First-principles data

CoCu in #166; PBEsol; cell volume per atom 10.9 Å3/atom